Computed values

We ran HSE06 on O vacancy in the vicinity of the a-In₂O₃/a-HfO₂ interface (site with 1 Hf and 2 In neighbors in amorphous In₂O₃, 0.6 Å away from interface 1) (remark: one site in one model; this method missed its lab check) and found that its 115In isotropic hyperfine interaction at the main spin-bearing atom, charge state +1 is 2809.6 MHz.